First-principles data

| crystal | space group | case | functional | remark | result |
|---|---|---|---|---|---|
| VW$_4$Ge$_3$ | I4/mcm | under biaxial strain of +1.5% in the (001) plane | AM05 | doubtful: the average over energy may be far from the value at the Fermi level itself, and can even change the other way | electronic density of states near the Fermi level (within about 0.4 eV) 0.545 states/eV per atom |
| Pu$_3$Al | P4mm | under biaxial strain of +1.2% in the (001) plane | DFT-PBEsol | - | electronic density of states near the Fermi level (within about 0.4 eV) 2.518 states/eV per atom; maximum local spin moment 3.609 Bohr magnetons; energy difference ΔE with respect to the unstrained lattice 2.000 meV/atom; average in-plane stress (tensile positive) 1.105 GPa |
| NbMoAs$_4$ | P2/m | strained +2.25% in shear between [010] and [001] | DFT-r2SCAN | - | electronic density of states near the Fermi level (within about 0.4 eV) 0.336 states/eV per atom; energy difference ΔE with respect to the unstrained lattice 3.278 meV/atom; shearing stress 2.653 GPa |
| PdNi | Cmcm | (100)-layered antiferromagnetic order | mBEEF | - | electronic density of states near the Fermi level (within about 0.4 eV) 1.287 states/eV per atom; maximum local spin moment 1.025 Bohr magnetons |
| Nb2Sn2S7Se | P3m1 | - | DFT (LDA) | - | electronic density of states near the Fermi level (within about 0.4 eV) 0.343 states/eV per atom |
| Gd$_4$SnPTe$_2$ | Cmmm | P2/m atomic arrangement with 62% mixed pairs | DFT-HSE06 | - | electronic density of states near the Fermi level (within about 0.4 eV) 0.306 states/eV per atom; spin polarisation of the electronic states near the Fermi level 16.03 %; maximum local spin moment 7.113 Bohr magnetons |
| W$_2$O$_5$ | C2/c | under biaxial strain of -3% in the (001) plane | DFT-PBEsol | - | electronic density of states near the Fermi level (within about 0.4 eV) 0.289 states/eV per atom; energy difference ΔE with respect to the unstrained lattice 22.22 meV/atom; average in-plane stress (tensile positive) -9.421 GPa |
| Fe$_2$Pd$_8$Ni | C2/m | - | TM | - | electronic density of states near the Fermi level (within about 0.4 eV) 0.915 states/eV per atom; spin polarisation of the electronic states near the Fermi level -47.70 %; maximum local spin moment 3.268 Bohr magnetons |
| AgAuGa$_2$Se$_8$ | P$\bar{1}$ | - | DFT-r2SCAN | - | electronic density of states near the Fermi level (within about 0.4 eV) 0.350 states/eV per atom |
| Zr$_4$TiTaN$_6$ | Amm2 | under biaxial strain of -1% in the (100) plane | DFT-PBEsol | - | electronic density of states near the Fermi level (within about 0.4 eV) 0.335 states/eV per atom; energy difference ΔE with respect to the unstrained lattice 4.412 meV/atom; average in-plane stress (tensile positive) -6.192 GPa |
| Al$_6$PSb$_5$ | Pmmm | - | DFT (LDA) | - | electronic density of states near the Fermi level (within about 0.4 eV) 0.489 states/eV per atom |
| C12H8Br2AgN4 | P-1 | on the lattice of C12H8Br2CuN4 | MS-B86bl | doubtful: a missing or small moment may come from starting with too little spin, or none | electronic density of states near the Fermi level (within about 0.4 eV) 0.104 states/eV per atom |